Calculated properties

At the DFT (LDA) level, NaKPdC2 (P3m1) shows an average electron effective mass of 0.29 mₑ.
At the DFT (r2SCAN) level, Fr2MgTe2 (Ibam) shows an average electron effective mass of 0.22 mₑ.
According to BLYP, PbAg2Se2 (P-3m1) has an average electron effective mass of 0.14 mₑ.
According to DFT (r2SCAN), BaLaAuS2Se (Cmcm) has an average electron effective mass of 0.88 mₑ.
According to DFT (r2SCAN), SnZnS2 (P63mc) has an average electron effective mass of 0.36 mₑ.
According to DFT (r2SCAN), YPdP (F-43m) has an average electron effective mass of 0.52 mₑ.
According to DFT-PBEsol, Al3As2Sb (P3m1) has an average electron effective mass of 0.19 mₑ.
According to DFT-PBEsol, AgGaSeTe (Cc) (remark: doubtful: the gap is so narrow that the bands may be inverted) has an average electron effective mass of 0.04 mₑ.
At the hybrid DFT (HSE06) level, BeCuAgGeSe4 (I-4) shows an average electron effective mass of 0.14 mₑ.
According to DFT-PBEsol, Li2Sr2BrCl5 (P1) has an average electron effective mass of 0.40 mₑ.
At the DFT (r2SCAN) level, Cd5HgSSe5 (R3) shows an average electron effective mass of 0.08 mₑ.
According to DFT (r2SCAN), K3Ca2F7 (I4/mmm) has an average electron effective mass of 0.59 mₑ.
At the hybrid DFT (HSE06) level, Fr2Na3I2Cl3 (Cm) shows an average electron effective mass of 0.35 mₑ.
At the HSE12s level, ordered Ba1.5Sr0.5ZnPSb (Pm) shows an average electron effective mass of 0.54 mₑ.
At the MGGAC level, potassium metagallate (KGaO2) (P-3m1) shows an average electron effective mass of 0.35 mₑ.
According to r²SCAN+rVV10+SOC, magnesium hexafluorostannate (MgSnF6) (Fm-3m) has an average electron effective mass of 0.62 mₑ.